Calculated properties

Q: What does r2SCAN ΔSCF on r2SCAN+rVV10 geometries give for a surface Ni atom (bonded to 6 Al and 4 Ni, and to I of the adsorbate; 0.1 Å below the adsorbate-free surface's top heavy atom; one of 2 alike) beside reacted HI (split into I (on Al and Ni) and H (on Ni)) on clean (110)-oriented NiAl surface (surface coverage 1.08 nm⁻²) (remark: its lab check passed, but had no case like this; other products may be lower)?
A: The core-level Ni 2p3/2 binding energy (from the Fermi level, calibrated to one measured line) is 852.61 eV, the core-level Ni 2p3/2 binding-energy shift (relative to the substrate's own line) is -0.26 eV, the initial-state part of the Ni 2p3/2 shift (relative to the substrate's own line) is -0.26 eV and the final-state (screening) part of the Ni 2p3/2 shift (relative to the substrate's own line) is 0.00 eV.

Task: estimate the RPBE ΔSCF on r2SCAN+rVV10 geometries result for a surface Ni atom (bonded to H and 4 Si, and to Si of the adsorbate; 0.2 Å above the adsorbate-free surface's top heavy atom) beside reacted trisilylamine (split into H7NSi3 (on Ni and Si), H (on Si) and H (on Ni)) on bare NiSi(010), in the setting Pnma, whose b is the shortest axis (coverage 0.89 per nm²) (remark: its lab check passed, but had no case like this; the thin slab distorts; the surface is metastable, as it has a lower form; its calibration, in a metal, may not carry over; other products may be lower).
Answer: core-level Ni 2p3/2 binding energy (from the Fermi level, calibrated to one measured line) 853.76 eV